## TaNb5As2P4 [P1], Ta-site W, 1 of 4 replaced
PBEsol results
substitution energy: 1.01 eV

## Ca2MgAu3Al4 [C222], Al-site Ga (site 1 of 3), 1 of 12 replaced
HSE06 results
substitution energy: 0.20 eV

## pyrite-type PbO2, Pb-site Mn, 1 of 8 replaced
r2SCAN+rVV10 results
substitution energy: -2.06 eV

## Ga4Al3P7 [R3], P-site Ge (site 3 of 3), 1 of 21 replaced
rev-vdW-DF2 results
remark: doubtful: it includes the strain energy of another functional's geometry
substitution energy: 1.68 eV

## HfCo2 [Fd-3m], Mo substituting for Co, 1 in 16
LDA results
remark: doubtful: it includes the strain energy of another functional's geometry
substitution energy: 0.71 eV

## Ti3Ga [Pm-3n], Ga-site Ge, 1 of 8 replaced
PET-OMat-S (machine-learned potential) results
substitution energy: -0.34 eV

## Zn3Al2Sn3N8 [Pm], Sn-site Ge (site 1 of 3), 1 of 6 replaced
r2SCAN+SOC results
remark: doubtful: it includes the strain energy of another functional's geometry
substitution energy: -0.97 eV

## SrH4O2Cl2 [C2/c], Cl-site Se, 1 of 8 replaced
LDA results
remark: doubtful: it includes the strain energy of another functional's geometry
substitution energy: 3.55 eV

## 2H-NbSe2 [P63/mmc], I substituting for Se, 1 in 16
r2SCAN+D3(BJ)-ATM results
substitution energy: -0.23 eV

## PdAgO3 [Cmmm], O-site N (3-fold site), 1 of 18 replaced
r2SCAN results
substitution energy: 2.71 eV

## InAlSe2 [I4/mcm], Te substituting for Se, 1 in 16
PET-OMat-S (machine-learned potential) results
substitution energy: 0.72 eV

## MoN [P63/mmc], Mo-site Pb (site 2 of 2), 1 of 16 replaced
vdW-DF2 results
remark: doubtful: it includes the strain energy of another functional's geometry
substitution energy: 6.30 eV

## SrIn6Ga2 [P4/mmm], Ga-site Pb, 1 of 8 replaced
r2SCAN results
substitution energy: 0.38 eV

## B2 NiAl [Pm-3m], Mn substituting for Ni, 1 in 16
r2SCAN results
substitution energy: 1.40 eV

## CsKIn2Pb2 [P4mm], K-site Sr, 1 of 4 replaced
HSE06 results
remark: doubtful
substitution energy: -0.57 eV

## Hf2TaS5Te [P3m1], S-site Cl (site 4 of 5), 1 of 20 replaced
r2SCAN+D3(BJ) results
substitution energy: 0.08 eV

## InN [F-43m], P substituting for N, 1 in 16
vdW-DF2 results
substitution energy: 0.19 eV

## γ-WO3, W-site Sc (site 1 of 2), 1 of 8 replaced
r2SCAN results
remark: doubtful: it includes the strain energy of another functional's geometry
substitution energy: 3.74 eV

## W2Ag2CuAl3 [P4mm], W-site Zr (next to 4 Ag, 4 Al and 4 Cu), 1 of 8 replaced
optB86b-vdW results
remark: doubtful: it includes the strain energy of another functional's geometry
substitution energy: -1.53 eV

## B2 RuAl, Ru-site Co, 1 of 16 replaced
PET-OMat-S (machine-learned potential) results
substitution energy: 0.07 eV

## ZrCrNi4 [F-43m], Ta substituting for Zr, 1 in 4
r2SCAN results
remark: not the ground state
substitution energy: 0.70 eV

## MgCd7Te8 [R3m], Te-site Se (site 2 of 8), 1 of 24 replaced
HSE06 results
substitution energy: -0.25 eV

## vesignieite (BaH2Cu3V2O10) [C2/m], O-site S (site 1 of 4), 1 of 20 replaced
r2SCAN results
remark: not the ground state
substitution energy: 2.59 eV

## Cs2ZnSnTe4 [I-42m], Sn-site Ge, 1 of 4 replaced
r2SCAN results
substitution energy: 0.53 eV